Crystal  System  Functional  Remark  Result
gas-phase reaction AlH3(NEtMe2) → AlH2(NEtMe2) + H  -  r²SCAN-D4//PBE0-D3(BJ)  not checked against measurements  bond dissociation enthalpy at 298 K 351.0 kJ/mol
native copper oxide modeled as Cu2O(100) with 5.6 bridging OH nm⁻²  dichlorobis(cyclopentadienyl)hafnium adsorbed, 1.43 nm² periodic slab model  rev-vdW-DF2//r²SCAN+rVV10  not checked against measurements  molecular adsorption energy (negative if bound) -0.94 eV